Q: What does DFT-PBE give for rhombohedral ordered Ge$_{1.5}$Si$_{1.5}$N$_4$ [R3, rhombohedral] (-2.4% biaxial strain in the (0001) plane)?
A: The out-of-plane strain normal to (0001) is 1.236 %.

Task: estimate the rev-vdW-DF2 result for NiBrI [R3m] (-1% biaxial strain in the (0001) plane).
Answer: out-of-plane strain normal to (0001) 0.681 %

Q: What does DFT-r2SCAN give for Hf3Ti2Ga3 [P63/mcm] (-1.2% biaxial strain in the (0001) plane)?
A: The out-of-plane strain normal to (0001) is 0.569 %.

Q: What does PBE+D3(BJ) give for HfZrSnSe6 [P3m1] (-1% biaxial strain in the (0001) plane)?
A: The out-of-plane strain normal to (0001) is 0.503 %.